Computed values

| compound | system | theory | remark | ¹⁷O quadrupole coupling constant (C_Q) [MHz] |
|---|---|---|---|---|
| underdense amorphous InGaZnO₄ of density 4.75 g/cm³ | O atom (bonded to 2 In and 1 Zn; 3.27 Å from the defect) at interstitial H (charge +1; as a hydroxyl; nearest metals Ga at 2.4 Å, In at 2.7 Å, Zn at 2.9 Å, In at 2.9 Å and Zn at 3.2 Å) | LAK on r2SCAN geometries | such values missed their lab check; a learned potential made the glass; the sign means little, as η is near 1 | -4.64 |